ZB GaAs, Pt on the Ga site (PtGa), defect charge of -1
functional: r2SCAN
remark: rough, as its electronic state depends on the k-points; sensitive to a small gap between the defect's levels
on-site force constant of Pt along the softest direction: 7.4 eV/Å²
intermediate principal value of the onsite force-constant tensor Φ_ii of the platinum atom: 12.6 eV/Å²
largest eigenvalue of the on-site force-constant matrix of Pt: 12.9 eV/Å²